DFT results

DD-r2SCAN + one-dimensional multiphonon theory with HSE06 coupling gives nitrogen at an interstitial site in baddeleyite-type HfO₂ (total spin moment of 0 μB in the +1 charge state and 1 μB in the 0 charge state, with a metastable structure in the +1 charge state) (remark: a lower electronic state was found; one vibration describes it poorly; the host also self-traps holes; such values missed their lab check badly, and real capture can be far faster) a direct multiphonon capture cross-section at 300 K (hole capture at charge 0) of 1.1e-18 cm². r2SCAN + one-dimensional multiphonon theory with HSE06 coupling predicts that a gold substitutional on silicon in 4H-SiC (Si(h) site, total magnetization 1 μ_B (q = -2) and 0 μ_B (q = -3)) (remark: such values missed their lab check badly, and real capture can be far faster) has a direct multiphonon capture cross-section at 300 K (electron capture at charge -2) of 5.2e-19 cm². HISS + one-dimensional multiphonon theory with HSE06 coupling predicts that platinum at an interstitial site in β-Si₃N₄ (net spin moment: 0 μB for charge +2, 1 μB for charge +1) (remark: the spin is unsure; a lower electronic state was found; such values missed their lab check badly, and real capture can be far faster) has a direct multiphonon capture cross-section at 300 K (hole capture at charge +1) of 1.6e-20 cm². HSE06 + one-dimensional multiphonon theory predicts that manganese at an interstitial site in Si (net spin moment: 5 μB for charge +2, 4 μB for charge +1) (remark: the carrier changes its orbital on the way; from an extrapolated curve; other routes probably dominate; such values missed their lab check badly, and real capture can be far faster) has a direct multiphonon capture cross-section at 300 K (electron capture at charge +2) of 1.2e-24 cm², a direct multiphonon capture cross-section at 450 K (electron capture at charge +2) of 1.1e-22 cm² and a direct multiphonon capture coefficient at 300 K (electron capture at charge +2) of 2.5e-17 cm³/s. DD-r2SCAN + one-dimensional multiphonon theory with HSE06 coupling gives Co on Ga's site in wurtzite GaN [P63mc] (net spin 4 μB at charge 0 and 3 μB at charge -1) (remark: other routes probably dominate; depends on where the coupling is taken; such values missed their lab check badly, and real capture can be far faster) a direct multiphonon capture cross-section at 300 K (electron capture at charge 0) of 3.1e-24 cm². HISS + one-dimensional multiphonon theory with HSE06 coupling gives a nitrogen substitutional on oxygen in monoclinic InGaZnO₄ [#10] (ordered cation arrangement, O site bonded to 2 Ga and 2 Zn at 1.99 Å on average, net magnetization 2 μB (q = +3), 1 μB (q = +2)) (remark: one charge is never the lowest (negative U); the spin is unsure; an unsure charge correction; the repulsion is overstated; such values missed their lab check badly, and real capture can be far faster) a direct multiphonon capture cross-section at 300 K (hole capture at charge +2) of 9.2e-22 cm².